Computed values

| crystal | system | functional | result |
|---|---|---|---|
| GaN | gallium-site nickel, neutral, 3 unpaired electrons | GGA-PBEsol | d(Ni–N) for the 4 closest N atoms 1.94 angstrom; radial force constant k<sub>r</sub> between Ni and each of its 4 nearest N neighbours 5.9 eV/Å² |
| AlN | aluminum-site nickel, neutral, 3 unpaired electrons | GGA-PBEsol | d(Ni–N) for the 3 closest N atoms 1.93 angstrom; radial force constant k<sub>r</sub> between Ni and each of its 3 nearest N neighbours 6.2 eV/Å²; Ni–N distance (4th nearest N atom) 1.95 angstrom; bond-stretching force constant k between Ni and its 4th closest N atom 5.6 eV/Å² |